{"formula": "Cs2PdH2", "sg": "Pnnm", "case": "neutral V_H defect, cell size N_atoms = 30", "xc": "HISS", "calculated widest band gap in the vicinity of the Fermi level [eV]": 1.205, "calculated energy of the lowest unoccupied state relative to the highest occupied state [eV]": 1.205, "total magnetic moment per cell [Bohr magnetons]": 1}
{"formula": "RbYTl2Cl6", "sg": "R3", "case": "neutral Cu_i defect, 30-atom supercell, elemental reference states", "xc": "DFT (r2SCAN)", "remark": "doubtful: it includes the strain energy of another functional's geometry", "formation enthalpy [eV]": 2.60}
{"formula": "Mo2WPt6Cu3", "sg": "Cmmm", "xc": "MACE-MPA-0 (machine-learned potential)", "heat of formation [eV atom⁻¹]": -0.27}
{"formula": "Zr2Nb3MoN6", "sg": "Amm2", "xc": "hybrid DFT (HSE06)", "calculated band gap [eV]": 0.00}
{"formula": "V3Mn2Fe", "sg": "P4/mmm", "case": "Ni_Mn defect, 1 in every 8 substituted", "xc": "PBEsol+DMFT", "highest long-lived on-site d-electron moment in the paramagnetic (PM) phase [Bohr magnetons]": 0.905, "maximum short-time (τ = 0) d-shell moment [Bohr magnetons]": 2.030}
{"formula": "Cu2MoCl6", "sg": "R3", "case": "sheet, 1 layer", "xc": "r2SCAN+D3(BJ)", "heat of formation [eV atom⁻¹]": -0.85}
{"formula": "TiCoSi", "sg": "Pnma", "xc": "DFT-LDA", "calculated band gap [eV]": 0.00}
{"formula": "TaAl", "sg": "P63/mmc", "case": "(11-20) surface, 8.7 Å film", "xc": "HISS", "remark": "doubtful", "DOS within ~0.2 eV of E_F [states/eV per atom]": 0.404}